First-principles data

## trigonal Sn3S2Se (#164)
LAK results
calculated band gap: 0.00 eV